Simulation summary

At the DFT (r2SCAN) level, an In atom (bonded to 6 O at 2.09 to 2.29 Å) in amorphous InGaZnO4 of low density (5.53 g/cm³) (defect-free, quenched sample 3) (remark: such values missed their lab check, which had only other elements; a learned potential made the glass) shows an indium-115 quadrupolar coupling C_Q of -231 MHz and an asymmetry η<sub>Q</sub> of the quadrupole coupling tensor of 0.88.